Simulation summary

With r2SCAN+rVV10 with independent particles and HSE06's gap, we obtain for monoclinic copper zinc indium sulfide (Cu2ZnIn2S5) (space group Cm) a polarization anisotropy of the absorption onset of 0.28 eV, an independent-particle electronic dielectric constant of 6.94, a theoretical maximum solar cell efficiency for a film 500 nm thick of 29.8 % and an absorption coefficient at 589 nm of 6.31 per μm.